Calculated properties

Formula, Space group, System, Functional, Remark, Result
InSb (indium monoantimonide), #216, "(111)[-1-12] shear loading, all other σij = 0", r2SCAN, this method missed its lab check, "τ_ideal (true shear stress, first peak) 4.81 GPa; normalized ideal shear strength τ_max/G 0.269"
GaSb, F-43m, "in shear on (111) along [11-2], other stresses relaxed", r2SCAN, this method missed its lab check, "τ_ideal (true shear stress, first peak) 4.08 GPa; normalized ideal shear strength τ_max/G 0.143"
SiO₂ (silicon(IV) oxide), #92, "tetragonal α-cristobalite, [100] shear on (010) planes, relaxed in all other stresses", r2SCAN, this method missed its lab check; in r2SCAN an instability sets in before the peak; the crystal gives way abruptly, "τ_ideal (true shear stress, first peak) 17.0 GPa"
CdTe (cadmium(II) telluride), #216, "(001)[110] shear loading, all other σij = 0", PBEsol, the same calculation in r2SCAN missed its lab check, "τ_ideal (true shear stress, first peak) 4.67 GPa"
InP (indium monophosphide), #216, "ordered alloy formed by replacing 1 out of every 8 In atoms with Al, neutral In₇AlP₈ supercell, space group F-43m, (111)[11-2] shear, all other stress components relaxed", r2SCAN, not checked against measurements; earlier instabilities weren't tested, "τ_ideal (true shear stress, first peak) 4.99 GPa; engineering shear strain at peak shear stress 38.5 %; solute-induced relative change in the ideal shear strength (ISS) of the host 5.0 %"
ZrN (zirconium(III) nitride), #225, "(111)[-1-12] shear loading, all other σij = 0", RPBE, the same calculation in r2SCAN missed its lab check; in r2SCAN an instability sets in before the peak, "τ_ideal (true shear stress, first peak) 22.7 GPa"
Si₃N₄ (trisilicon tetranitride), #159, "α-Si₃N₄-type, shear system (0001)[-12-10], remaining stresses relaxed to zero", RPBE, "the same calculation in r2SCAN missed its lab check; the indices depend on the axes' setting, which may be turned 180° about c from the usual one; the crystal gives way abruptly", "τ_ideal (true shear stress, first peak) 32.7 GPa"
Al1 Mo3, #223, "Cr₃Si structure, sheared on the (001) plane in the [010] direction, all other stresses zero", RPBE, the same calculation in r2SCAN missed its lab check, "τ_ideal (true shear stress, first peak) 21.4 GPa"